Crystal  Space group  Method  Result
Ti2Rh3Ge  Cmmm  DFT-r2SCAN  average net Bader charge per Ti atom 1.50 e; average net Bader charge per Rh atom -1.00 e; average net Bader charge per Ge atom -0.01 e
C₆H₁₈Cl₄P₂Si  No. 14  r2SCAN+rVV10  average net Bader charge per Si atom 2.67 e; average net Bader charge per C atom -0.72 e; average net Bader charge per P atom 1.66 e; average net Bader charge per H atom 0.07 e; average net Bader charge per Cl atom -0.76 e
CaY₃Al₂  No. 51  DFT-r2SCAN  average net Bader charge per Ca atom 1.18 e; average net Bader charge per Y atom 1.21 e; average net Bader charge per Al atom -2.40 e
Cu₁₀Co₄MnSn₅S₂₀  No. 82  DFT-r2SCAN  average net Bader charge per Cu atom 0.55 e; average net Bader charge per Co atom 0.89 e; average net Bader charge per Mn atom 1.20 e; average net Bader charge per Sn atom 1.51 e; average net Bader charge per S atom -0.89 e
Pd6InGa  P4/mmm  DFT-r2SCAN  average net Bader charge per Pd atom -0.26 e; average net Bader charge per In atom 0.85 e; average net Bader charge per Ga atom 0.69 e
RbCuPuCl5  C2/c  r2SCAN+U  average net Bader charge per Rb atom 0.89 e; average net Bader charge per Cu atom 0.69 e; average net Bader charge per Pu atom 2.04 e; average net Bader charge per Cl atom -0.72 e
Sc₈Ru₂Pt  No. 44  DFT-r2SCAN  average net Bader charge per Sc atom 1.31 e; average net Bader charge per Ru atom -3.53 e; average net Bader charge per Pt atom -3.43 e
CsCo2PaO6  Cmcm  r2SCAN+U  average net Bader charge per Cs atom 0.88 e; average net Bader charge per Co atom 1.62 e; average net Bader charge per Pa atom 3.03 e; average net Bader charge per O atom -1.19 e